Computed values

With Boltzmann equation in PET-MAD, on a structure that the potential relaxed and DFT didn't, we obtain for Li2GeS3 in Cmc21 (temperature: 300) a mean lattice thermal conductivity at 300 K by the Boltzmann equation in a learned potential of 7.85 W/(m K), a lattice thermal conductivity in its best direction at 300 K by the Boltzmann equation in a learned potential of 14.00 W/(m K), a lattice thermal conductivity in its worst direction at 300 K by the Boltzmann equation in a learned potential of 4.07 W/(m K), a ratio of the best direction's lattice thermal conductivity to the worst's at 300 K by the Boltzmann equation in a learned potential of 3.44, a mean lattice thermal conductivity with one isotope of each element at 300 K by the Boltzmann equation in a learned potential of 8.05 W/(m K) and a mean width of the phonons, as a share of their frequency, at 300 K by the Boltzmann equation in a learned potential of 1.4 %.
With r2SCAN, static, by perturbation theory, we obtain for Sn3(PO4)F3 in R3 a static d for like polarisations in the best direction of 1.46 pm/V and a powder's static d of 1.00 pm/V.